Relaxed structures from a DFT study of Ge on In's site at the In core of the 90° Shockley partial in InP (F-43m)

They can include metastable forms and reference structures, such as a clean host or a free molecule. Learned potentials proposed many of the starting structures, and made any amorphous part.

The defect in the dipole's cell (GeIn287P288, net moment 1 μB), relaxed in r2SCAN:
576
Lattice="20.4103 -20.5032 0.021 22.9027 20.5032 -0.0398 0 0 16.707" pbc="T T T"
P 11.416 -10.668 0.022
P 21.137 -7.262 0.002
P 28.302 -7.271 -0.001
In 8.948 -6.373 0.013
In 23.548 -6.401 0
In 30.703 -6.437 0.019
P 30.776 -3.876 0.004
P 37.689 -3.927 -0.005
P 8.841 -3.814 0.011
P 16.483 -3.832 -0.001
P 23.693 -3.84 -0.004
In 3.962 -2.98 0.008
In 18.936 -2.991 -0.002
P 19.368 -0.455 -0.006
In 1.117 0.43 0.008
In 8.234 0.418 0.036
P 36.878 2.934 -0.005
P 15.007 2.958 0.01
P 22.079 2.991 -0.009
In 17.39 3.865 0.005
In 24.501 3.866 -0.013
P 17.422 6.408 0.006
P 24.603 6.421 -0.007
P 31.884 6.358 0.035
In 34.307 7.247 -0.007
In 19.821 7.265 -0.004
In 27.027 7.265 -0.001
P 12.653 9.782 -0.015
P 19.833 9.817 0.002
P 27.054 9.827 -0.007
In 15.045 10.627 0.028
In 22.231 10.686 -0.01
In 29.474 10.684 0.005
P 22.18 13.244 -0.015
P 29.438 13.248 -0.016
In 17.389 14.031 -0.007
In 24.584 14.102 -0.021
P 24.455 16.658 -0.036
In 19.634 17.496 -0.031
P 3.543 -0.441 0.07
In 31.876 3.774 0.103
P 15.006 13.171 0.079
Ge 14.566 0.637 0.228
In 33.177 -3.073 0.264
P 33.927 -0.618 0.877
In 12.038 0.6 1.462
P 36.003 -0.619 1.768
P 12.741 -3.726 1.914
In 12.669 -6.311 2.025
In 15.244 -2.893 2.025
P 30.04 -0.498 2.002
P 15.837 -0.34 1.987
In 25.386 0.443 1.995
In 40.85 0.446 2.048
P 11.45 3.037 1.986
In 6.758 3.898 2.033
In 9.063 7.282 2.028
P 22.849 20.059 2.049
P 17.624 -17.506 2.094
In 20.032 -16.646 2.097
P 19.911 -14.089 2.094
P 27.084 -14.061 2.066
In 15.028 -13.268 2.1
In 22.317 -13.239 2.091
P 15.036 -10.684 2.094
P 22.285 -10.682 2.089
P 29.451 -10.683 2.075
In 31.862 -9.903 2.087
In 10.214 -9.767 2.114
In 17.46 -9.819 2.096
In 24.685 -9.821 2.088
P 31.848 -7.367 2.089
P 24.72 -7.267 2.087
P 10.228 -7.176 2.1
P 17.515 -7.247 2.099
In 19.946 -6.406 2.092
In 27.122 -6.423 2.084
P 27.226 -3.867 2.076
P 5.222 -3.815 2.107
P 20.099 -3.844 2.099
In 36.516 -3.127 2.101
In 22.527 -2.97 2.081
In 29.624 -3.037 2.088
In 7.642 -2.917 2.139
P 22.938 -0.429 2.063
In 4.795 0.432 2.128
In 18.269 0.456 2.078
P 4.398 2.978 2.071
P 18.522 2.998 2.098
P 25.713 2.99 2.064
In 35.545 3.713 2.084
In 28.173 3.819 2.071
In 13.813 3.924 2.066
In 20.922 3.865 2.086
P 35.509 6.317 2.069
P 21.008 6.417 2.086
P 28.246 6.389 2.08
P 13.855 6.45 2.069
In 30.681 7.237 2.127
In 16.254 7.264 2.097
In 23.412 7.284 2.083
P 16.247 9.804 2.111
P 23.437 9.842 2.081
P 30.705 9.822 2.093
In 18.637 10.664 2.091
In 25.849 10.699 2.08
P 18.584 13.214 2.091
P 25.812 13.26 2.071
In 20.969 14.088 2.075
In 28.227 14.127 2.076
P 20.837 16.642 2.058
In 23.223 17.512 2.05
In 34.228 -6.534 2.213
P 7.257 -0.376 2.238
P 33.036 2.875 2.239
P 34.167 -4.002 2.383
In 32.363 0.394 2.639
P 12.362 -0.434 3.817
In 28.832 0.42 4.043
In 37.105 0.421 3.993
P 13.859 -7.176 4.148
In 11.636 -2.905 4.076
P 26.439 -0.441 4.134
P 39.587 -0.438 4.075
P 14.945 2.993 4.143
P 7.889 3.1 4.137
In 39.286 3.839 4.136
In 10.279 3.928 4.114
P 10.267 6.467 4.108
P 24.438 16.651 4.143
In 19.64 17.527 4.137
P 21.23 -17.515 4.184
In 23.628 -16.658 4.184
P 16.277 -14.101 4.182
P 23.507 -14.104 4.18
In 18.694 -13.241 4.181
In 25.9 -13.249 4.172
P 11.421 -10.677 4.194
P 18.675 -10.678 4.18
P 25.855 -10.699 4.174
In 28.252 -9.873 4.169
In 13.834 -9.766 4.172
In 21.09 -9.829 4.177
P 21.138 -7.269 4.177
P 28.251 -7.333 4.174
In 30.664 -6.591 4.183
In 23.545 -6.403 4.173
In 16.3 -6.333 4.166
In 9.028 -6.241 4.193
P 30.643 -4.071 4.161
P 37.704 -3.903 4.201
P 16.41 -3.75 4.162
P 23.684 -3.847 4.17
P 9.064 -3.631 4.196
In 3.937 -2.988 4.185
In 18.895 -2.962 4.174
In 26.093 -2.988 4.163
P 3.549 -0.443 4.171
P 19.316 -0.426 4.213
In 1.139 0.436 4.154
In 14.728 0.438 4.186
In 21.765 0.44 4.165
P 29.361 2.943 4.182
P 22.09 2.988 4.168
P 36.854 2.969 4.155
In 17.336 3.851 4.181
In 24.513 3.856 4.155
P 17.417 6.401 4.185
P 24.618 6.419 4.163
P 31.881 6.351 4.237
In 34.311 7.234 4.163
In 12.664 7.272 4.164
In 19.815 7.26 4.177
In 27.04 7.28 4.164
P 12.648 9.81 4.168
P 19.831 9.812 4.176
P 27.081 9.85 4.163
In 15.053 10.614 4.208
In 22.227 10.683 4.171
In 29.503 10.731 4.173
P 22.175 13.238 4.163
P 29.508 13.315 4.158
In 17.392 14.048 4.185
In 24.577 14.096 4.157
In 31.86 3.766 4.322
P 15.026 13.15 4.256
In 8.356 0.581 4.375
In 32.933 -3.116 4.461
P 32.249 -0.638 5.109
In 10.854 0.583 5.616
P 30.169 -0.638 5.957
P 36.131 -0.495 6.142
P 17.515 -7.227 6.246
In 29.584 -3.13 6.237
In 40.833 0.434 6.16
In 25.341 0.458 6.244
P 11.449 3.024 6.171
In 13.829 3.867 6.247
In 28.137 3.852 6.243
P 13.843 6.416 6.244
In 9.074 7.268 6.214
P 25.803 13.244 6.243
In 20.972 14.098 6.249
In 28.216 14.105 6.24
P 20.837 16.655 6.229
In 23.224 17.526 6.23
P 22.866 20.076 6.202
P 17.604 -17.515 6.268
In 20.018 -16.656 6.271
P 19.901 -14.096 6.273
P 27.088 -14.068 6.27
In 15.07 -13.221 6.27
In 22.31 -13.247 6.27
P 15.052 -10.65 6.256
P 22.276 -10.688 6.27
P 29.456 -10.69 6.255
In 31.86 -9.885 6.283
In 10.217 -9.769 6.28
In 17.472 -9.795 6.26
In 24.676 -9.829 6.26
P 24.705 -7.276 6.265
P 31.849 -7.347 6.293
P 10.23 -7.179 6.277
In 27.11 -6.452 6.265
In 19.947 -6.398 6.26
In 12.666 -6.3 6.26
P 27.188 -3.9 6.264
P 5.202 -3.844 6.262
P 20.093 -3.84 6.255
P 12.737 -3.71 6.262
In 22.522 -2.974 6.257
In 36.503 -3.039 6.271
In 7.611 -2.923 6.264
In 15.239 -2.906 6.299
P 6.998 -0.433 6.31
P 22.924 -0.433 6.254
In 4.627 0.427 6.296
In 18.121 0.441 6.313
P 4.388 2.985 6.256
P 18.497 2.981 6.266
P 25.691 3.001 6.254
In 20.904 3.848 6.254
In 35.637 3.84 6.28
In 6.761 3.887 6.253
P 21.007 6.406 6.261
P 28.235 6.414 6.26
P 35.557 6.405 6.255
In 16.237 7.254 6.276
In 23.412 7.271 6.252
In 30.668 7.264 6.302
P 16.245 9.798 6.295
P 23.437 9.83 6.255
P 30.701 9.84 6.268
In 18.638 10.656 6.265
In 25.848 10.684 6.251
P 18.593 13.204 6.264
In 34.238 -6.525 6.359
P 15.661 -0.369 6.404
P 33.218 2.936 6.419
P 34.187 -3.987 6.465
In 33.828 0.448 6.812
P 10.587 -0.438 7.999
In 29.108 0.428 8.181
In 37.356 0.397 8.186
In 25.898 -13.203 8.344
P 25.876 -10.655 8.348
In 28.282 -9.827 8.342
P 13.89 -7.224 8.325
P 37.69 -3.925 8.349
In 26.093 -2.961 8.343
In 11.264 -2.907 8.256
P 26.611 -0.433 8.265
P 39.751 -0.449 8.29
In 21.76 0.444 8.334
P 36.88 2.936 8.349
P 7.938 2.98 8.319
P 22.077 2.991 8.347
P 29.391 2.972 8.31
P 15.018 3.105 8.347
In 10.297 3.888 8.268
In 24.497 3.866 8.342
In 39.291 3.852 8.329
P 10.262 6.433 8.296
P 24.604 6.421 8.348
In 34.306 7.249 8.347
In 12.659 7.25 8.331
P 12.653 9.788 8.34
P 27.055 9.827 8.347
In 22.241 10.698 8.344
P 29.439 13.248 8.337
P 22.185 13.253 8.338
In 17.39 14.034 8.347
In 24.588 14.107 8.332
P 24.458 16.662 8.317
In 19.635 17.498 8.323
P 21.222 -17.516 8.36
In 23.617 -16.655 8.361
P 16.28 -14.087 8.363
P 23.514 -14.096 8.356
In 18.695 -13.225 8.362
P 11.416 -10.667 8.375
P 18.666 -10.658 8.358
In 13.839 -9.798 8.351
In 21.085 -9.817 8.356
P 21.128 -7.254 8.357
P 28.304 -7.275 8.352
In 8.949 -6.37 8.368
In 16.327 -6.384 8.352
In 23.541 -6.397 8.353
In 30.707 -6.444 8.373
P 30.778 -3.882 8.358
P 8.85 -3.814 8.365
P 16.471 -3.826 8.351
P 23.682 -3.835 8.351
In 3.965 -2.978 8.36
In 18.921 -2.982 8.354
P 3.544 -0.439 8.421
P 19.352 -0.448 8.352
In 1.118 0.432 8.362
In 8.198 0.407 8.377
In 17.39 3.911 8.356
P 17.449 6.449 8.36
P 31.883 6.358 8.388
In 19.841 7.29 8.35
In 27.026 7.265 8.352
P 19.845 9.838 8.356
In 15.045 10.631 8.383
In 29.474 10.684 8.359
P 15.007 13.175 8.434
In 31.873 3.774 8.456
In 33.177 -3.077 8.617
In 14.557 0.597 8.562
P 33.926 -0.62 9.23
In 12.062 0.588 9.796
P 36.002 -0.619 10.117
P 12.746 -3.72 10.277
P 30.034 -0.5 10.348
P 17.626 -17.505 10.448
P 19.912 -14.087 10.445
P 27.088 -14.062 10.418
In 22.319 -13.239 10.443
P 15.035 -10.681 10.446
P 22.285 -10.681 10.439
P 29.454 -10.686 10.429
In 31.867 -9.91 10.449
In 24.685 -9.821 10.439
P 31.85 -7.373 10.446
P 24.719 -7.267 10.437
In 19.936 -6.397 10.449
In 27.121 -6.425 10.434
In 12.666 -6.3 10.38
P 27.223 -3.868 10.425
In 22.513 -2.966 10.438
In 29.622 -3.04 10.439
In 15.266 -2.919 10.423
P 22.92 -0.424 10.425
In 25.369 0.444 10.352
In 40.854 0.447 10.404
P 4.395 2.978 10.424
P 11.43 3.028 10.359
P 18.515 2.985 10.441
P 25.709 2.99 10.419
In 35.545 3.714 10.436
In 28.169 3.82 10.424
In 6.756 3.896 10.381
In 13.787 3.939 10.403
In 20.909 3.86 10.439
P 35.508 6.317 10.422
P 21.01 6.414 10.44
P 28.244 6.39 10.435
P 13.847 6.469 10.439
In 9.07 7.278 10.378
In 16.25 7.268 10.446
In 23.413 7.283 10.438
P 23.439 9.841 10.435
P 30.705 9.821 10.447
In 18.638 10.668 10.445
In 25.85 10.699 10.434
P 18.585 13.218 10.445
P 25.812 13.26 10.425
In 20.971 14.09 10.428
In 28.227 14.127 10.429
P 20.839 16.644 10.411
In 23.224 17.514 10.403
P 22.854 20.061 10.405
In 20.034 -16.644 10.45
In 15.028 -13.265 10.453
In 10.213 -9.766 10.468
In 17.457 -9.807 10.453
P 10.229 -7.177 10.454
P 17.504 -7.232 10.464
P 5.222 -3.816 10.46
P 20.083 -3.835 10.459
In 36.516 -3.127 10.454
In 7.643 -2.919 10.49
P 15.898 -0.433 10.519
In 4.79 0.433 10.483
In 18.271 0.432 10.469
In 30.679 7.237 10.481
P 16.248 9.809 10.467
In 34.228 -6.535 10.569
P 7.247 -0.379 10.594
P 33.035 2.876 10.591
P 34.167 -4.002 10.738
In 32.355 0.396 10.985
P 12.323 -0.432 12.191
In 37.102 0.421 12.347
In 11.631 -2.896 12.435
P 39.586 -0.438 12.427
In 28.83 0.42 12.389
P 21.231 -17.516 12.537
In 23.63 -16.66 12.538
P 16.277 -14.101 12.534
P 23.508 -14.105 12.532
In 25.902 -13.251 12.523
In 18.694 -13.241 12.532
P 11.421 -10.679 12.547
P 18.674 -10.678 12.53
P 25.855 -10.7 12.526
In 28.252 -9.874 12.519
In 13.833 -9.768 12.525
In 21.09 -9.829 12.529
P 21.138 -7.269 12.527
P 28.25 -7.334 12.525
P 13.858 -7.179 12.502
In 30.663 -6.593 12.536
In 23.545 -6.404 12.524
In 9.026 -6.243 12.545
P 30.641 -4.072 12.512
P 23.683 -3.848 12.519
P 9.061 -3.634 12.55
In 3.937 -2.987 12.537
In 18.884 -2.958 12.543
In 26.092 -2.989 12.513
P 3.557 -0.442 12.535
P 26.439 -0.442 12.483
In 1.145 0.435 12.512
In 21.767 0.44 12.546
P 29.36 2.943 12.534
P 14.933 2.976 12.482
P 22.088 2.988 12.523
P 36.853 2.969 12.508
P 7.877 3.103 12.493
In 17.321 3.841 12.514
In 39.287 3.838 12.489
In 10.265 3.938 12.451
In 24.511 3.856 12.51
P 17.413 6.393 12.533
P 24.617 6.419 12.52
P 10.261 6.475 12.471
In 34.31 7.233 12.517
In 12.665 7.261 12.538
In 19.81 7.256 12.524
In 27.039 7.279 12.519
P 12.649 9.801 12.536
P 19.829 9.809 12.529
P 27.08 9.849 12.518
In 22.225 10.681 12.523
In 29.502 10.73 12.527
P 22.174 13.237 12.517
P 29.507 13.313 12.511
In 17.392 14.047 12.54
In 24.576 14.096 12.51
P 24.438 16.651 12.496
In 19.64 17.527 12.491
In 16.298 -6.336 12.553
P 37.704 -3.903 12.555
P 16.403 -3.756 12.58
P 19.321 -0.424 12.616
In 14.689 0.42 12.596
P 31.88 6.35 12.59
In 15.052 10.612 12.564
P 15.026 13.148 12.612
In 8.346 0.585 12.726
In 31.859 3.766 12.675
In 32.931 -3.118 12.816
P 32.247 -0.638 13.457
In 10.838 0.59 13.961
P 30.169 -0.638 14.302
P 36.128 -0.495 14.494
In 40.83 0.433 14.513
P 11.425 3.027 14.52
P 17.604 -17.516 14.621
In 20.018 -16.658 14.624
P 19.901 -14.099 14.624
P 27.084 -14.067 14.627
In 15.07 -13.225 14.623
In 22.31 -13.25 14.621
P 15.052 -10.655 14.609
P 22.276 -10.691 14.62
P 29.452 -10.683 14.612
In 31.857 -9.882 14.64
In 10.216 -9.772 14.634
In 17.475 -9.809 14.617
In 24.676 -9.831 14.611
P 24.706 -7.278 14.615
P 31.846 -7.345 14.648
P 10.227 -7.182 14.63
P 17.526 -7.244 14.612
In 27.11 -6.453 14.616
In 19.954 -6.404 14.616
In 12.666 -6.313 14.614
P 27.189 -3.901 14.613
P 5.198 -3.845 14.616
P 20.103 -3.848 14.609
P 12.724 -3.724 14.62
In 29.584 -3.131 14.587
In 22.53 -2.979 14.611
In 36.502 -3.039 14.625
In 7.606 -2.927 14.612
P 22.947 -0.44 14.616
In 25.358 0.457 14.6
P 4.387 2.982 14.614
P 18.489 2.985 14.609
P 25.694 3.002 14.607
In 13.818 3.807 14.59
In 20.904 3.848 14.606
In 35.635 3.838 14.633
In 6.757 3.888 14.609
In 28.139 3.851 14.596
P 13.849 6.366 14.616
P 21 6.404 14.613
P 28.235 6.413 14.614
P 35.556 6.403 14.608
In 16.232 7.239 14.623
In 9.065 7.276 14.569
In 23.407 7.269 14.606
P 16.242 9.783 14.65
P 23.433 9.828 14.609
P 30.7 9.839 14.622
In 18.634 10.647 14.618
In 25.846 10.683 14.605
P 18.591 13.197 14.618
P 25.801 13.243 14.597
In 20.97 14.094 14.603
In 28.215 14.104 14.593
P 20.835 16.652 14.583
In 23.222 17.524 14.584
P 22.864 20.074 14.556
In 34.237 -6.525 14.713
In 15.204 -2.888 14.703
P 7.019 -0.432 14.685
In 4.641 0.425 14.662
In 18.101 0.454 14.699
In 30.669 7.263 14.656
P 34.186 -3.987 14.819
P 33.217 2.935 14.771
P 15.58 -0.303 14.921
In 33.824 0.446 15.166
P 10.645 -0.438 16.353
In 29.125 0.427 16.537
In 37.352 0.395 16.541
In 11.255 -2.93 16.607
P 39.748 -0.451 16.642
P 26.631 -0.435 16.618
In 10.292 3.905 16.61
P 21.221 -17.517 16.715
In 23.617 -16.656 16.717
P 16.279 -14.091 16.717
P 23.511 -14.097 16.711
In 18.697 -13.235 16.715
In 25.893 -13.202 16.699
P 18.672 -10.67 16.712
P 25.872 -10.654 16.702
In 13.842 -9.806 16.705
In 21.089 -9.824 16.709
In 28.277 -9.823 16.698
P 13.893 -7.232 16.678
In 16.33 -6.394 16.706
In 26.103 -2.962 16.696
In 21.777 0.444 16.684
P 7.942 2.985 16.677
P 29.395 2.972 16.663
In 39.289 3.85 16.682
P 10.257 6.444 16.652
In 12.659 7.246 16.679
